First-principles data

disordered RuO2 layer on Ru(0001), with 3.8 OH per nm² (a model of ruthenium's native oxide), reaction O-[C3H9Si]* + MoCl5 → O-MoCl4* + [C3H9Si]Cl at a full inhibitor layer of (dimethylamino)trimethylsilane (bound by SiMe3(NMe2) + H* → SiC3H9* + C2H7N; 2.5 per nm²), less one molecule per cell,, 1.57 nm² cell by rev-vdW-DF2//r2SCAN+rVV10 (remark: not checked against measurements; a surface atom is drawn up, over an unknown barrier; its electronic state is in doubt; one patch of a glass that a learned potential made; other bonds change too) => energy change of reaction from isolated reactants to adsorbed products -0.67 eV, reaction energy from the separated reactants to the separated products -1.32 eV
reaction TaCp(CO)4* → TaCp(CO)3* + CO* on Si-terminated TaSi2(10-12) by RPBE//rev-vdW-DF2 (remark: this method puts whole depositions too far uphill; the surface itself rearranges) => reaction energy with each species adsorbed separately -1.93 eV